## θ-Al2O3 (C2/m), F on O's site, charge 0, spin 1/2, on the O site with 3 Al at a mean 1.79 Å, about Cs symmetry, nucleus: Al with 6 O at 1.87 to 2.00 Å, 3.35 Å from the atom with the most spin, mean of 2 alike
r2SCAN on HSE06 geometries results
remark: this charge is never the stable one; the isotropic part lacks core polarization
isotropic ²⁷Al hyperfine coupling a: 19.9 MHz
axial ²⁷Al hyperfine coupling b (A∥ = a + 2b): 1.08 MHz

## wurtzite AlN (P63mc), O on N's site next to a vacancy of N, charge +1, spin 1/2, about Cs symmetry, nucleus: Al with 3 N at 1.85 to 1.86 Å and 1 O at 1.90 Å, 3.19 Å from the atom with the most spin
PBEsol on HSE06 geometries results
remark: the isotropic part lacks core polarization
isotropic ²⁷Al hyperfine coupling a: 14.9 MHz
axial ²⁷Al hyperfine coupling b (A∥ = a + 2b): 1.45 MHz